{"compound": "CuAu3Ag2In4Sn2", "space_group": "C2", "method": "r²SCAN", "atomic volume [Å3/atom]": 22.4}
{"compound": "CaSb₂RuO₆", "space_group": "R3", "system": "-4.5% uniaxial deformation along [0001], cell otherwise fixed", "method": "r²SCAN", "net magnetization [Bohr magnetons per atom]": 0.20}